{"formula": "Sn2Li5", "sg": "R-3m", "xc": "r²SCAN", "remark": "doubtful: it includes the strain energy of another functional's geometry", "formation energy per atom [eV per atom]": -0.4, "experimental value": "formation enthalpy -282 kJ/mol, or -0.417 eV/atom (δ)"}